{"formula": "WF₃⁺ + NH₂ dissociation channel of isolated WF₃(NH₂)⁺", "xc": "ωB97M-V//ωB97X-D3(BJ)", "remark": "not checked against measurements; a ground state's spin is unsure; spin-contaminated", "D(0 K) [eV]": 4.36}
{"formula": "bare Ge(100), with buckled dimers (p(2×2))", "case": "C atom (bonded to 2 H, C and S) of intact adsorbed EtSH, coverage 0.78 per nm²", "xc": "HSE06 ΔSCF on r2SCAN+rVV10 geometries", "remark": "not checked against measurements; less sure, as electrons probably drifted into a level that the hole pulls down", "core-level C 1s binding-energy shift (relative to C bonded to 2 H, C and S in gaseous EtSH) [eV]": -0.97}
{"formula": "(111) surface of silicon with one H atop every top-layer Si atom", "case": "etch step (*Si)2SiF2 + HCl(g) → (*Si)SiClF2 + *SiH (HCl breaking the Si-Si back bond; once the site has reacted with 1 HF), 1.15 nm² cell", "xc": "HSE06-D3(BJ)//r2SCAN+rVV10", "remark": "not checked against measurements", "reactant adsorption energy before reaction (negative means binding) [eV]": -0.23, "energy of reaction, separated reactants to product [eV]": -0.61}
{"formula": "Ga segregated at the Σ7 (321)[1̄11] symmetric tilt grain boundary in fcc Al", "case": "one solute atom per 1.19 nm²", "xc": "r2SCAN", "remark": "only its sign was checked against measurements", "Rice-Wang change in work of separation per solute atom, solute at its most stable site on either fracture surface (negative if embrittling) [eV]": -0.26, "solute-induced change in work of separation, with the solute at its most stable site on either fracture surface [J/m2]": -0.03}
{"formula": "aqueous reaction of water with the SiGe model cluster Ge(SiH₃)(OH)₂-SiH₃ that breaks the Ge–Si bond", "case": "3 further explicit waters, in pure water, associative path", "xc": "r2SCAN-D4/SMD//B3LYP-D4", "remark": "this method missed its lab check; the change with temperature is unreliable; ωB97M-V's barriers for Ge and SiGe are far above those from measured etch rates", "log10 of the Eyring rate constant per bond (s⁻¹) in pure water at 80 °C": -10.4, "log10 of the Eyring rate constant per bond (s⁻¹) in pure water at 160 °C": -7.7}
{"formula": "the reaction MoHCp(CO)3* + O* → MoH(CO)3* + cyclo[CH(O)CHCHCHCH]* on Mo(110)", "xc": "harmonic transition-state theory on optB88-vdW//rev-vdW-DF2", "remark": "the same calculation in rev-vdW-DF2 missed its lab check on barriers; only an estimate, as no saddle converged", "log10(kf/s⁻¹) at 200 °C, per site at unit coverages": -18.9, "log10(kf/s⁻¹) at 300 °C, per site at unit coverages": -13.3, "log10(kf/s⁻¹) at 400 °C, per site at unit coverages": -9.4, "log10 of the reverse reaction rate per site in s⁻¹ at unit coverages and 300 °C": -0.3}
{"formula": "gas-phase dissociative ionization e⁻ + AlEtCl2 → AlCl2⁺ + C2H5 + 2 e⁻", "xc": "PBE0-D3(BJ)//ωB97X-D3(BJ)", "remark": "not checked against measurements", "thermochemical onset at 0 K [eV]": 11.11}
{"formula": "gas-phase DI process e⁻ + Co(CO)₂(NO)(PH₃) → 2e⁻ + Co(CO)₂(NO)⁺ + PH₃", "xc": "ωB97M-V//ωB97X-D3(BJ)", "remark": "not checked against measurements; far from the other functionals; spin-contaminated", "thermochemical onset at 0 K [eV]": 8.33}
{"formula": "gaseous Zr(NMe2)2(OH)2", "case": "name: bis(dimethylamido)dihydroxozirconium", "xc": "PBE0-D3(BJ)//ωB97X-D3(BJ)", "remark": "not checked against measurements; the ion is at best metastable", "adiabatic EA [eV]": -0.48, "vertical detachment energy (VDE) of the anion [eV]": 0.61}
{"formula": "O₂ adsorbed on the Cu(111) surface", "xc": "detailed balance with unit sticking on r2SCAN+rVV10//rev-vdW-DF2", "remark": "the same calculation in rev-vdW-DF2 missed its lab check on binding energies", "log10 of the desorption rate constant in s⁻¹ at 200 °C": 4.5, "log10 of the desorption rate constant in s⁻¹ at 300 °C": 6.6, "log10 of the desorption rate constant in s⁻¹ at 400 °C": 8.0}
{"formula": "C", "sg": "Fd-3m", "case": "Cl on C's site, charge +2, spin 1/2, about C3v symmetry, nucleus: C with 4 C at 1.54 to 1.55 Å, 2.54 Å from the atom with the most spin, mean of 6 alike", "xc": "r2SCAN on HSE06 geometries", "∫(ρ↑ − ρ↓) dV over the atom's Voronoi cell [electrons]": 0.007}
{"formula": "two-atom system of uncharged Br and Mo in free space", "case": "lowest electronic state found, relative to the separate atoms", "xc": "scalar-relativistic r2SCAN", "remark": "not checked against measurements", "potential energy of interaction with the atoms 0.7 Å apart [eV]": 702.6, "potential energy of interaction with the atoms 0.8 Å apart [eV]": 437.9, "potential energy of interaction with the atoms 0.9 Å apart [eV]": 281.1, "potential energy of interaction with the atoms 1 Å apart [eV]": 182.4, "potential energy of interaction with the atoms 1.1 Å apart [eV]": 118.6, "potential energy of interaction with the atoms 1.2 Å apart [eV]": 77.47}
{"formula": "polar orthorhombic (Pca21) HfO2 with uncompensated vacancies on 4.69% of the O sites", "case": "stress-free, Hf32O61 cell, uniform polarization reversal through the tetragonal structure", "xc": "LDA", "remark": "not checked against measurements", "energy barrier for polarization reversal [meV per formula unit]": 73.7, "energy difference between the reversed and initial states at fixed dopant positions [meV per formula unit]": 0.0, "ferroelectric polarization Ps along c, half of the total reversal 2P_s [μC cm⁻²]": 59.2}
{"formula": "disordered RuO₂ adlayer on Ru(0001) with surface OH coverage of 3.8 per nm² (model of native RuOx on Ru)", "case": "tricarbonyl(trimethylenemethane)ruthenium adsorbed, 1.57 nm² cell", "xc": "rev-vdW-DF2//r2SCAN+rVV10", "remark": "not checked against measurements; includes a change of the surface's moments; its electronic state is in doubt; one patch of a glass that a learned potential made; the adsorbed molecule has a nearly broken bond", "molecular adsorption energy, E(surface + molecule) − E(surface) − E(molecule) [eV]": -0.59}
{"formula": "m-phase HfO₂ (P21/c) with a cerium content of 6.25% of all cations", "case": "clamped to the polar phase's (111) plane at +3% biaxial strain, in its own lowest orientation, one quasi-random Hf30Ce2O64 cell", "xc": "HSE06 on r2SCAN+rVV10 geometries", "remark": "not checked against measurements", "highest occupied level relative to that of the polar Pca2_1 film, aligned at the anions [eV]": -0.13, "conduction-band offset relative to the polar Pca21 film (anion-aligned) [eV]": 0.15}
{"formula": "Cu-Al compound CuAl", "sg": "C2/m", "case": "Co at the Cu position, the 2a Cu site, cell with β = 125°", "xc": "PBEsol + defect scattering theory", "remark": "not checked against measurements", "orientationally averaged specific residual resistivity (dilute limit) [μΩ cm per at.%]": 4.64}
{"formula": "amorphous In-Ga oxide (In:Ga = 1:1)", "case": "In atom (neighbours O at 2.14, 2.14, 2.16, 2.17, 2.23 and 2.28 Å; nearest metal In at 3.25 Å; 4.87 Å from the defect) at an O vacancy holding two H (charge +1; as H2; the missing O was bonded to 3 Ga; nearest metals Ga at 1.8 Å, Ga at 2.2 Å, Ga at 2.3 Å, Ga at 3.3 Å and In at 3.4 Å)", "xc": "HSE06 on r2SCAN geometries", "remark": "not checked against measurements; a learned potential made the glass; it may ionize in a larger cell; this method's Ga and In couplings were 30 to 70% too small in two measured radicals; the isotropic part lacks core polarization; this form is never the stable one in HSE06", "¹¹⁵In Fermi contact hyperfine coupling [MHz]": 218, "A_min(¹¹⁵In) (hyperfine principal value of smallest magnitude) [MHz]": 213, "intermediate-magnitude principal value of the ¹¹⁵In hyperfine tensor [MHz]": 214, "A_max(¹¹⁵In) (hyperfine principal value of largest magnitude) [MHz]": 227}
{"formula": "a free-standing (101) film of 12 cation layers cut from polar orthorhombic (Pca21) HfO2", "case": "polar axis c, 1×2 cell, with 1 × (O²⁻ added on the positive face and O²⁻ taken off on the negative face) per 73 Å² cell", "xc": "r2SCAN+rVV10", "remark": "not checked against measurements", "surface stress σs parallel to the 5.01 Å side of the cell (+ tensile, − compressive) [N/m]": -1.67, "surface stress component perpendicular to the 5.01 Å axis (positive in tension) [N/m]": 4.20, "unsigned shear surface stress along the cell's 5.01 Å side [N/m]": 0.61}
{"formula": "gaseous Zn(OMe)⁺", "case": "singlet, cation of: methoxozinc", "xc": "ωB97X-D3(BJ)", "remark": "the ion is at best metastable", "R_Zn–O [Å]": 1.757}
{"formula": "one Ta atom on free-standing monolayer 1H-MoS2 with Nb in place of one Mo", "xc": "RPBE on r2SCAN+rVV10 geometries", "remark": "the same calculation in r2SCAN+rVV10 missed its lab check", "saddle-point energy for permeation relative to the free atom [eV]": -1.62, "energy of the penetration transition state referenced to the adatom on the pristine sheet [eV]": 0.69}
{"formula": "proton bound to O at the 180° domain wall on (100) in tetragonal BaTiO3", "case": "with a and b clamped to SrTiO3, charge +1, defect at (0.5, 0.5, 0) of the non-polar parent's cell, one defect per 65 Å² of wall", "xc": "r2SCAN+rVV10", "remark": "not checked against measurements; uncorrected for its images' field, which can attract the wall", "trapping energy of the defect at the domain wall, positive if attractive [eV]": 0.030, "absolute energy difference between the two domains [eV]": 0.000}
{"formula": "InGaZnO4 (R3m) with Sn on 4% of the Ga sites (4.9×10²⁰ cm⁻³)", "case": "crystal with Ga and Zn in separate layers, periodic array of neutral dopants, at the undoped r2SCAN lattice, no spin-orbit coupling", "xc": "LAK on r2SCAN geometries", "remark": "not checked against measurements", "change in VBM energy due to doping, with the host atom cores as reference [eV]": -0.012, "VBM spectral weight [%]": 98, "atom-projected weight of Sn at the valence band edge EV [%]": 0.0, "doping-induced conduction band edge shift (aligned at the host cores) [eV]": -0.074, "spectral weight PKm(k) of the conduction band edge state [%]": 98, "Sn contribution to the conduction band minimum [%]": 2.5}
{"formula": "Sr-Tl compound SrTl", "sg": "Pm3̄m", "xc": "RPBE + Boltzmann transport with electron-phonon scattering", "remark": "the same calculation in r2SCAN missed its lab check", "ρph(295 K) [μΩ·cm]": 25.2, "carrier mean free path of the electrons at 295 K, as the ρλ product over the electron-phonon resistivity [nm]": 5.59}
{"formula": "rutile TiO2", "case": "(101) film at +0.5% biaxial strain, space group P1, the ideal rutile cell's axes", "xc": "r2SCAN+rVV10", "remark": "not checked against measurements; its symmetry isn't settled", "a [Å]": 4.596, "unit-cell dimension b [Å]": 4.607, "c [Å]": 2.947, "V/Z [Å^3]": 31.20, "maximum deviation of the cell angles from 90° [°]": 0.4}